Computed values

gas-phase TS for protolytic formation of Ta(CH3CH2O)I4 from TaI5 and CH3CH2OH with release of HI, singlet reaction channel by ωB97X-D3(BJ) → H-I distance (forming bond) 1.74 Å, H-I Mayer bond order (forming bond) 0.71
prereaction adduct in the vapor-phase silylation CuI + SiHCl3 → Cu(SiCl3) + HI, total electron spin 0 by ωB97X-D3(BJ) → H-I distance (bond that the reaction forms) 4.29 Å, H-I Mayer bond order (bond that the reaction forms) 0.00